r2SCAN+rVV10 run on graphite (C) in P63/mmc, +1% biaxial strain in the (0001) plane finished: energy relative to the unstrained cell = 6.245 meV/atom, mean in-plane stress, positive in tension = 12.37 GPa
rVV10 run on trigonal Co2CCl2 in P-3m1 (remark: without LO-TO splitting) finished: highest zone-center phonon frequency = 466 cm-1
DFT-PBEsol run on orthorhombic intermetallic AgAu2 in Cmmm finished: formation energy = 0.01 eV/atom
DFT-PBE run on cubic intermetallic PdAl2 in Fm-3m finished: calculated band gap = 0.00 eV
DFT-PBEsol run on tetragonal tungsten molybdenum silicide WMoSi4 in P4/mmm, -1% uniaxial strain along [110] finished: mean transverse strain = 0.137 %
hybrid DFT (HSE06) run on Na3ScCl6 in P21/c, -0.8% biaxial strain in the (001) plane finished: calculated band gap = 5.68 eV
DFT-PBEsol run on orthorhombic magnesium zirconium oxide MgZrO3 in Cmcm finished: density = 4.580 g/cm³, mean distance to the nearest neighbour = 2.062 Å, lattice constant a = 7.841 Å, lattice constant b = 7.764 Å, lattice constant c = 7.791 Å, mean distance from the Mg site to its first shell of neighbours = 2.477 Å
PET-OMAD-S (machine-learned potential) run on Be2Hf2AlSb in P-6m2, -1.6% biaxial strain in the (0001) plane finished: energy relative to the unstrained cell = 5.135 meV/atom, mean in-plane stress, positive in tension = -3.384 GPa
HSE06@PBE run on Rb2AgInCl6 double perovskite in Fm-3m, -0.5% biaxial strain in the (001) plane finished: calculated smallest direct gap = 2.309 eV
DFT (r2SCAN) run on cubic intermetallic Nb3Co in Pm-3n finished: density of states within about 0.2 eV of the Fermi level = 0.730 states/eV per atom
DFT (r2SCAN) run on triclinic hafnium zirconium oxide Hf3ZrO8 in P1, +1.5% biaxial strain in the (001) plane finished: calculated smallest direct gap = 4.788 eV
WC run on orthorhombic vanadium tungsten oxide VWO5 in Pmn21, +2.4% biaxial strain in the (001) plane finished: largest spin moment on one atom = 0.560 μB
PET-MAD-S 1.6 (machine-learned potential) run on tetragonal intermetallic Au2CuSn in P4mm finished: shear modulus (Hill average) = 15.55 GPa, Young's modulus (Hill average) = 44.28 GPa, Poisson's ratio (Hill average) = 0.424, longitudinal speed of sound in a polycrystal = 2.965 km/s, transverse speed of sound in a polycrystal = 1.078 km/s, elastic Debye temperature = 139.4 K
PBE+D3 run on tetragonal tin sulfide SnS2 in I-42d finished: energy relative to the Fd-3m structure = 76.46 meV/atom
PET-OMat-S (machine-learned potential) run on tetragonal intermetallic NiCu2Hg in P4/mmm finished: bulk modulus = 133 GPa
revPBE run on monoclinic TiSi3O8 in P2/m finished: hole mass (harmonic mean over directions) = 1.713 m_e
DFT (r2SCAN) run on rhombohedral lutetium zinc iron oxide LuZnFeO4 in R3m finished: density of states within about 0.2 eV of the Fermi level = 0.196 states/eV per atom, spin polarisation near the Fermi level = 39.45 %, largest spin moment on one atom = 4.052 μB
Stillinger-Weber (force field) run on trigonal Hg3SeTe2 in P3m1 finished: shear modulus (Hill average) = 15.52 GPa, Young's modulus (Hill average) = 41.76 GPa, elastic constant C11 = 67.94 GPa, elastic constant C12 = 35.07 GPa, elastic constant C13 = 32.35 GPa, elastic constant C33 = 70.14 GPa
DFT-PBEsol run on orthorhombic intermetallic Ti2W5 in Fmmm, +2% uniaxial strain along [100] finished: lattice constant a = 3.210 Å, lattice constant b = 4.459 Å, lattice constant c = 30.92 Å, density = 15.23 g/cm³, mean distance to the nearest neighbour = 2.723 Å, shortest distance from Ti to its first shell of neighbours = 2.735 Å
rVV10 run on Rb2MnS2 in Ibam, on the lattice of Rb2MnSe2 finished: largest spin moment on one atom = 4.205 μB
DFT (LDA) run on rutile GeO2 finished: bulk modulus = 260 GPa; vs observed: bulk modulus = 258 GPa (rutile, K' fixed at 7)
DFT-PBEsol run on cubic lanthanum scandium indium oxide La2ScInO6 in Fm-3m, on the lattice of La2ScTiO6 finished: mean distance to the nearest neighbour = 2.130 Å, mean distance from the In site to its 6 nearest neighbours = 2.014 Å
PET-OMAD-S (machine-learned potential) run on WSSe, 2D slab, +2.4% biaxial strain in its plane (remark: without LO-TO splitting) finished: highest zone-center phonon frequency = 403 cm-1
DFT-PBEsol run on orthorhombic silver cadmium aluminum telluride AgCd2AlTe4 in Amm2 finished: volume = 32.1 Å³/atom